Simulation summary

* Mg2SnGeO6 (space group R3), at 2 GPa: SevenNet-0 (machine-learned potential) lowest optical phonon at the zone centre (negative if imaginary) 160.9 cm⁻¹
* Na2TaNbO6 (space group P4/m), +2% biaxial strain in the (001) plane: PET-OMAD-S (machine-learned potential) energy relative to the unstrained cell 7.776 meV/atom, mean in-plane stress, positive in tension 5.021 GPa
* Ga4PAs2Sb (space group P3m1, No. 156): DFT-PBEsol calculated band gap 0.00 eV
* ordered PtGe0.5Si0.5 (space group Pmc21, No. 26), +2.4% uniaxial strain parallel to [001]: DFT-PBEsol lattice constant a 3.625 Å, lattice constant b 5.966 Å, lattice constant c 5.795 Å, density 13.01 g/cm³, mean distance to the nearest neighbour 2.441 Å, shortest distance from Ge to its first shell of neighbours 2.497 Å
* Ba2TiSnO6 (space group P4/mmm, No. 123), under biaxial strain of -1% in the (110) plane: DFT-PBEsol energy relative to the unstrained cell 3.059 meV/atom, mean in-plane stress, positive in tension -3.474 GPa
* AlCu2InO4 (space group P-3m1, No. 164), constrained to the ScCu2InO4 lattice: DFT-PBE calculated band gap 0.43 eV
* vanadium dioxide (VO2) (space group I41/amd, No. 141): vdW-DF-C09 density of states within about 0.2 eV of the Fermi level 0.619 states/eV per atom, spin polarisation near the Fermi level 95.23 %, largest spin moment on one atom 1.032 μB
* NbMoO5 (space group I4mm, No. 107): DFT-r2SCAN formation energy -2.34 eV per atom